{"formula": "otherwise Br-terminated Si(001)-(2×1)", "case": "reaction GeH4(g) → GeH3* + H* (dissociative adsorption) at the two atoms of one dimer (bare Si and bare Si), 2.36 nm² cell", "xc": "HSE06-D3(BJ)//r2SCAN+rVV10", "remark": "not checked against measurements", "binding energy before reaction (negative if bound) [eV]": -0.75, "energy of reaction, from isolated reactants to product [eV]": -2.59}
{"formula": "amorphous SiO2 terminated with free OH groups at 1.4 per nm²", "case": "etch step (*O)3SiF + HF(g) → (*O)2SiF2 + *OH (HF breaking the Si-O back bond), at the Si that starts bonded to F at 1.58, O at 1.63, O at 1.63 and O at 1.65 Å, whose 1.65 Å bond breaks, 1.45 nm² cell", "xc": "r2SCAN+rVV10", "remark": "not checked against measurements; one patch of a glass that a learned potential made; one site of one small amorphous model; the surface is metastable, as it has a lower form", "binding energy of the reactant to the surface (negative if bound) [eV]": -0.63}